First-principles data

According to B3LYP-D4/C-PCM with 12 explicit outer waters, [GeCl(OH)₂]⁻(aq) (singlet, trigonal-pyramidal structure) has a d_avg(Ge–Cl) of 2.513 angstrom, a Ge–O(H) bond length (avg.) of 1.889 angstrom, a number of hydrogen bonds donated to outer-sphere water molecules of 2 and a number of HOH···solute hydrogen bonds from the outer waters of 6.